DFT results

| Crystal | Symmetry | Method | Remark | Magnetic moment [Bohr magnetons per atom] |
|---|---|---|---|---|
| Y₂Si₂O₇ | #227 | r2SCAN | - | 0.0 |
| La₂CoRu | #38 | r2SCAN | - | 0.0 |
| KSi₂P₃ | #115 | r2SCAN | - | 0.0 |
| La₂AlRhO₆ | #11 | r2SCAN | - | 0.0 |
| Ca₄Ge₂S₃ | #166 | r²SCAN+rVV10 | - | 0.0 |
| MnP-type WP | #62 | HSE06 | - | 0.0 |
| Ca₆MnO₈ | #225 | HSE06 | the magnetic order is undecided | 0.0 |
| CsNb₁₉Sb₅Te₄ | #99 | r²SCAN+rVV10 | - | 0.0 |
| tetragonal Sr₂CaWO₆ | - | r²SCANh | - | 0.0 |
| Sr₇AgCu₂₄O₃₂ | #65 | r²SCAN+U | - | 0.0 |
| Dy6PtCl10 | P-1 | r²SCAN+rVV10 | 4f moments left out | 0.0 |
| Co₃BeSi₂ | #19 | r2SCAN | - | 0.3 |
| In₄Se₃S₃ | #156 | r²SCAN+rVV10 | - | 0.0 |
| Sc₂Ti₃B₂C₄ | #194 | r2SCAN | - | 0.0 |
| CuIn2PS2 | I-4m2 | r2SCAN | - | 0.0 |
| BaLaYSnOS | #63 | r²SCAN+rVV10 | the magnetic order is undecided | 0.1 |